DFT results

1. a-InZnO (In:Zn = 1:2), Zn atom (neighbours O at 1.99, 2.00 and 2.01 Å; H at 1.61 Å; nearest metal Zn at 3.05 Å; 1.61 Å from the defect) at interstitial H (charge -1; as H on metal; nearest metals Zn at 1.6 Å, Zn at 1.8 Å, Zn at 2.5 Å, In at 2.9 Å and Zn at 3.3 Å): HSE06 on r2SCAN geometries (remark: such values missed their lab check; a learned potential made the glass; usually not the lowest form at this charge; the sign means little, as η is near 1) ⁶⁷Zn quadrupole coupling C_Q (eQV_zz/h) 10.4 MHz, quadrupolar asymmetry parameter η_Q 0.96
2. a-GaZnO (Ga:Zn = 1:5), Zn atom (bonded to 5 O; to 4 O without the defect; 2.73 Å from the defect) at interstitial H (charge -1; as a hydroxyl; nearest metals Zn at 2.4 Å, Zn at 2.6 Å, Zn at 2.7 Å, Zn at 2.7 Å and Zn at 2.7 Å): LAK on r2SCAN geometries (remark: such values missed their lab check; a learned potential made the glass; metals trap two of the electrons, and in HSE06 such forms are almost never as stable as charge +1; includes a lasting rearrangement of the glass) ⁶⁷Zn quadrupole coupling C_Q (eQV_zz/h) -11.2 MHz
3. a-InZnO (In:Zn = 1:5), Zn atom (bonded to 4 O; 2.35 Å from the defect) (the higher in coupling of 2 such) at interstitial H (charge -1; as a hydroxyl; nearest metals Zn at 2.3 Å, Zn at 2.3 Å, Zn at 2.6 Å, In at 2.6 Å and In at 2.6 Å): LAK on r2SCAN geometries (remark: such values missed their lab check; a learned potential made the glass; metals trap two of the electrons, and in HSE06 such forms are almost never as stable as charge +1; the sign means little, as η is near 1) ⁶⁷Zn quadrupole coupling C_Q (eQV_zz/h) 20.6 MHz
4. a-GaZnO (Ga:Zn = 1:1), Zn atom (bonded to 4 O; 3.81 Å from the defect) at an O vacancy (charge +2; the missing O was bonded to 2 Ga and 1 Zn; nearest metals Zn at 2.0 Å, Ga at 2.2 Å, Ga at 2.9 Å, Zn at 3.3 Å and Ga at 3.5 Å): r²SCAN (remark: such values missed their lab check; a learned potential made the glass; the sign means little, as η is near 1) ⁶⁷Zn quadrupole coupling C_Q (eQV_zz/h) 21.9 MHz, quadrupolar asymmetry parameter η_Q 0.92
5. a-GaZnO (Ga:Zn = 2:1), Zn atom (bonded to 5 O; to 4 O without the defect; 2.36 Å from the defect) at interstitial H (charge +1; as a hydroxyl; nearest metals Zn at 2.4 Å, Ga at 2.4 Å, Ga at 2.5 Å, Zn at 2.6 Å and Ga at 2.7 Å): r²SCAN (remark: such values missed their lab check; a learned potential made the glass) ⁶⁷Zn quadrupole coupling C_Q (eQV_zz/h) -14.5 MHz, quadrupolar asymmetry parameter η_Q 0.58
6. a-GaZnO (Ga:Zn = 1:2), Zn atom (with a share of the trapped electrons; neighbours O at 1.96, 2.06 and 2.15 Å; nearest metal Ga at 2.43 Å; 6.21 Å from the defect) at interstitial H (charge -1; as a hydroxyl; nearest metals Ga at 2.3 Å, Zn at 2.4 Å, Zn at 2.6 Å, Zn at 2.7 Å and Zn at 3.0 Å): HSE06 on r2SCAN geometries (remark: such values missed their lab check; a learned potential made the glass; metals trap two of the electrons, and in HSE06 such forms are almost never as stable as charge +1; includes a lasting rearrangement of the glass) ⁶⁷Zn quadrupole coupling C_Q (eQV_zz/h) 26.9 MHz, quadrupolar asymmetry parameter η_Q 0.55
7. amorphous In-Zn oxide (In:Zn = 1:3), Zn atom (bonded to 5 O; 2.46 Å from the defect) at interstitial H (charge -1; as a hydroxyl; nearest metals Zn at 2.3 Å, Zn at 2.4 Å, Zn at 2.5 Å, Zn at 2.5 Å and Zn at 2.5 Å): LAK on r2SCAN geometries (remark: such values missed their lab check; a learned potential made the glass; it may ionize in a larger cell; metals trap two of the electrons, and in HSE06 such forms are almost never as stable as charge +1) ⁶⁷Zn quadrupole coupling C_Q (eQV_zz/h) 13.5 MHz